Calculated properties

| Formula | Symmetry | System | Functional | Workfunction [eV] |
|---|---|---|---|---|
| Eu3GaO | P4/mbm | (101) surface | r2SCAN | 2.5 |
| Ti2Cu2O (titanium copper oxide) | P-3m1 | (0001) slab | r2SCAN | 4.0 |